DFT results

am-HfO₂ with a surface OH concentration of 6.7 per nm², surface Hf atom (bonded to 6 O, and to Cl of the adsorbate; 3.1 Å below the adsorbate-free surface's top heavy atom) beside intact adsorbed SnCl4, adsorbed at a surface density of 0.84 × 10¹⁴ per cm² by PBEsol ΔSCF on r2SCAN+rVV10 geometries (remark: its lab check passed, but had no case like this; one small patch, and a learned potential made the glass; its calibration, in a metal, may not carry over; less sure for a transition metal in a compound) → Hf 4f7/2 BE (vs. E_vac of the adsorbate-free surface, one-point calibration to experiment) 20.69 eV
hydrogen-passivated Ge(100)-2×1 surface with a single H on every dimer atom, Hf atom (bonded to 4 Cl and H) of intact adsorbed HfCl4, adsorbed at a surface density of 0.78 × 10¹⁴ per cm² by HSE06 ΔSCF on r2SCAN+rVV10 geometries (remark: its lab check passed, but had no case like this; its calibration, in a metal, may not carry over; less sure, as electrons probably drifted into a level that the hole pulls down; less sure for a transition metal in a compound) → Hf 4f7/2 BE (vs. E_vac of the adsorbate-free surface, one-point calibration to experiment) 22.30 eV
fluorine-passivated Si(100)-2×1 surface with a single F on every dimer atom, Hf atom (in C9H17HfN2; bonded to 2 N and 5 C, and to F of the surface) of reacted HfCp(NMe2)3 (split into C9H17FHfN2 (with F from the slab, with no bond to the surface) and C2H6N (on Si)), adsorbed at a surface density of 0.85 × 10¹⁴ per cm² by r2SCAN ΔSCF on r2SCAN+rVV10 geometries (remark: its lab check passed, but had no case like this; its calibration, in a metal, may not carry over; other products may be lower; less sure for a transition metal in a compound) → Hf 4f7/2 BE (vs. E_vac of the adsorbate-free surface, one-point calibration to experiment) 21.50 eV
hydroxylated m-ZrO₂(1̄11) slab with 4.5 bridge-bonded OH per nm² of surface, Hf atom (in C4H13HfN2O; bonded to 2 N and O, and to 2 O of the surface) of the adsorbed product of the step O-Hf(NMe2)3* + H2O → O-Hf(NMe2)2(OH)* + HNMe2 (earlier: Hf(NMe2)4 binds at O-H and loses NMe2 as HNMe2), adsorbed at a surface density of 0.75 × 10¹⁴ per cm² by HSE06 ΔSCF on r2SCAN+rVV10 geometries (remark: its lab check passed, but had no case like this; its calibration, in a metal, may not carry over; the product may have lower forms; less sure for a transition metal in a compound) → Hf 4f7/2 BE (vs. E_vac of the adsorbate-free surface, one-point calibration to experiment) 20.34 eV
zinc-blende ZnS(110) at one H₂S per top Zn, of which 1/3 have split into SH and H, Hf atom (in Cl4Hf; bonded to 4 Cl, and to 2 S of the surface) of reacted HfCl4 (turned into Cl4H2HfS (with H2S from the slab, on S and Zn)), adsorbed at a surface density of 0.82 × 10¹⁴ per cm² by HSE06 ΔSCF on r2SCAN+rVV10 geometries (remark: its lab check passed, but had no case like this; the surface is metastable, as it has a lower form; its calibration, in a metal, may not carry over; other products may be lower; less sure, as electrons probably drifted into a level that the hole pulls down; less sure for a transition metal in a compound) → Hf 4f7/2 BE (vs. E_vac of the adsorbate-free surface, one-point calibration to experiment) 22.16 eV